DFT results

| Crystal | Space group | System | Method | Remark | Result |
|---|---|---|---|---|---|
| single Mn atom adsorbed on 4H-SiC(0001) whose top-layer Si atoms each carry one H | - | including any reaction with the surface | PBEsol | the same calculation in r2SCAN+rVV10 missed its lab check; it reacts with the surface, and a lower structure may well be missing | E_b = E_slab + E_atom − E_slab+atom 1.56 eV |
| one-layer-thick 2D WS₂ | - | one impact of a neutral 25 eV H atom, incident along the normal, on a line that passes 0.49 Å from S at the top and 1.42 Å from W 1.6 Å below the top, slab at 0 K, depths below the host's highest atom, negative above it | r2SCAN molecular dynamics | the pseudopotentials make the closest collision's repulsion too low; one trajectory, not a mean | ΔE_pot at 0.1 fs -0.03 eV; ΔE_pot at 1 fs -0.04 eV; ΔE_pot at 2 fs -0.04 eV; ΔE_pot at 2.9 fs 0.64 eV; ΔE_pot at 4.1 fs 12.33 eV; ΔE_pot at 5.2 fs 0.71 eV |
| substitutional Ga on the Ru site in amorphous Ru₇₂B₂₈ | - | mean over sites | PBEsol on r2SCAN geometries | not checked against measurements; a learned potential made the glass | substitution energy with bulk Ga and bulk Ru as reference states -0.38 eV |
| titanium disilicide | Fddd | randomly distributed substitutional Ta on Ti sites, 2.9 per 100 lattice sites, or 9% of the Ti sites | PBEsol | - | typical Ta–Ta nearest-neighbor distance 4.48 angstrom; typical shortest Ta–Ti distance for each Ta atom 3.17 angstrom; typical shortest Ta–Si distance for each Ta atom 2.57 angstrom; typical Ti–Ti nearest-neighbor distance 3.18 angstrom; typical shortest Ti–Si distance for each Ti atom 2.53 angstrom; typical Si–Si nearest-neighbor distance 2.51 angstrom |
| hydroxylated α-cristobalite SiO₂(101) (single silanols, 4.9 OH/nm²) | - | Ga atom (bonded to 3 C, and to O of the surface) of intact adsorbed Ga(iPr)3, coverage 0.61 per nm² | HSE06 ΔSCF on r2SCAN+rVV10 geometries | its lab check passed, but had no case like this; its calibration, in a metal, may not carry over | Ga 2p3/2 core ionization energy (relative to the vacuum level of the surface with no adsorbate, calibrated using one experimental peak) 1121.39 eV |
| gas-phase dissociative ionization e⁻ + GaH(NMe2) → GaH + NMe2⁺ (rearranged) + 2 e⁻ | - | - | B2GP-PLYP-D3(BJ)//ωB97X-D3(BJ) | not checked against measurements | thermochemical onset at 0 K 7.47 eV |
| reaction Al(C2H5)* → Al* + C2H5* on Al-terminated Al3Ti(110) precovered with 10.7 C per nm² | - | 1.4 nm² cell | r2SCAN+rVV10//rev-vdW-DF2 | the same calculation in rev-vdW-DF2 missed its lab check on clean surfaces' barriers; the surface itself rearranges; the layer rearranges into a lower form than its reference; the layer has a lower arrangement that the search missed; may include a further rebuilding of the surface | reverse barrier height, E_b,rev, from products at infinite separation on the surface 0.96 eV |
| IrF₆ adsorbed on Ir(211) with an H precoverage of 5.5 nm⁻² | - | 1.09 nm² cell | r2SCAN+rVV10//rev-vdW-DF2 | the same calculation in rev-vdW-DF2 missed its lab check on clean surfaces | ΔE_ads (negative for stable adsorption) -2.55 eV |
| a-InGaZnO (In:Ga:Zn = 3:2:1) | - | O atom (of those within 4 Å) whose 1s level changes most at an O vacancy holding two H (charge 0) | r2SCAN ΔSCF | not checked against measurements; a learned potential made the glass; some sites include a lasting rearrangement of the glass | avg. ΔBE(O 1s) (8 sites, vs. mean O BE of the defect-free film) -0.09 eV; XPS binding-energy shift of O 1s from the oxygen average in the defect-free film (lowest value among 8 sites) -0.87 eV; O 1s binding energy minus its mean over O atoms in the defect-free film, highest of 8 sites 1.00 eV; O 1s XPS BE shift variability between sites (1 SD, n = 8) 0.60 eV |
| bare MgO(100) | - | F atom (bonded to Cl, and to Mg of the surface; one of 2 alike) of intact adsorbed ClF3, coverage 0.71 per nm² | r2SCAN+rVV10 | at best metastable, as a reacted form is lower | bond length d(F-Cl) 1.86 angstrom; adsorbate–surface F–Mg bond length 2.05 angstrom; height along the surface normal, measured from the adsorbate-free slab's topmost heavy atom 2.1 angstrom |
| perovskite-type BaTiO₃/BaZrO₃ superlattice with (111) interfaces | - | 2 and 2 cation planes in turn, stress-free, space group R-3m, pseudocubic axes a ≤ b ≤ c | LDA | the same calculation in PBEsol on the r2SCAN+rVV10 structure missed its lab check | electronic dielectric constant along a 5.69; ion-clamped dielectric constant along b 5.69; optical dielectric constant along the c axis 5.69 |
| O interstitial near the o-Hf₀.₅Zr₀.₅O₂(100)/a-SiO₂ interface | - | 0.1 Å into the orthorhombic Hf0.5Zr0.5O2 from interface 1, bonded to 2 Hf + 1 Zr at charge +1, bonded to 1 Hf + 1 Si + 1 Zr at charge -2 | HSE06 | one site in one model; the defect moves or rebonds away from this site; this method missed its lab check | effective correlation energy U for defect charge q = 0 0.94 eV; effective correlation energy U for defect charge q = -1 -1.18 eV |